Simulation summary

Compound; Space group; System; lab value; Method; Result
(0001)-oriented rhombohedral Pd6Te surface; R-3m; -; -; r2SCAN+rVV10; work function φ 4.75 eV
orthorhombic PtGe2; Pnnm; isolated Mg impurity; -; r2SCAN; "solution energy of Mg on the Ge site 0.15 eV; ΔH_sol(Mg on Ge site) at saturation 1.21 eV; misfit volume of substitutional magnesium on the germanium sublattice 5.0 Å3; Mg–vacancy binding energy for Mg on the Ge site 0.96 eV"
Cs2Sr2(CO3)3; I213; -; -; r2SCAN+rVV10; "depth of the hole polaron level 1.98 eV; energy gain upon hole self-trapping 0.91 eV"
Ti2Co5BeB2; P4/mbm; -; -; r2SCAN; "volumetric mass density 7.08 g/cm3; E_compound − E_competing phases 7 meV atom⁻¹; cohesive energy per atom 5.38 eV atom⁻¹; Fermi-level density of states 0.33 per eV per atom"
(3 3 1)-oriented cubic Hf6Ni8Be15 surface; Fm-3m; no spin; -; r2SCAN; surface energy 2.59 J/m²
L10 NiPt; -; no spin; Pt0.5Ni0.5 (alloy, Fm-3m): formation enthalpy = -9.264 kJ/mol, or -0.09601 eV/atom (298 K, solid solution, from solid Pt and Ni); r2SCAN; ΔEf -0.06 eV atom⁻¹
(1 0 3)-oriented tetragonal TlBa8Ag7Te8F8 surface; I-4m2; -; -; r2SCAN+rVV10; surface energy 0.53 J/m²
cubic Ta2VOs; Fm-3m; -; -; r2SCAN; atomic volume 15.7 Å³/atom